Computed values

Formula; Space group; System; Method; Lower limit of the electrochemical stability window vs. Sr [V]; First-step Sr uptake capacity [mAh/g]; Oxidation potential vs. Sr metal [V]; Specific capacity for strontium removal in the first oxidation step [mAh/g]
orthorhombic In3Pt4Sr2; Cmce, No. 64; metal: Sr; PBEsol; 0.58; 31; 0.70; 19